Calculated properties

At the HSE06 on r²SCAN geometries level, an O atom (bonded to 2 In and 2 Ga; to 1 In and 2 Ga without the defect; 3.97 Å from the defect) at an O vacancy (charge +2; the missing O was bonded to 1 In, 2 Ga and 1 Zn; nearest metals In at 2.2 Å, Ga at 2.2 Å, Ga at 2.4 Å, Zn at 3.1 Å and Ga at 3.2 Å) in amorphous In-Ga-Zn-O (In:Ga:Zn = 4:2:3) (remark: such values missed their lab check; a learned potential made the glass; the structure isn't a minimum in HSE06) shows a ¹⁷O quadrupolar coupling constant C_Q of 4.01 MHz.